Calculated properties

Formula	Space group	Method	Mean distance from Zr to its 7 nearest neighbours [Å]
ZrVO4	Pc	DFT (r2SCAN)	2.151